Calculated properties

DFT-PBE gives CuAu-ordered InGaSb2 (-4.5% biaxial strain in the (110) plane) a strain normal to the (110) plane of 4.261 %.
DFT-PBE predicts that MgPb4SSe4 [I4mm] (+2.4% biaxial strain in the (110) plane) has a strain normal to the (110) plane of -0.418 %.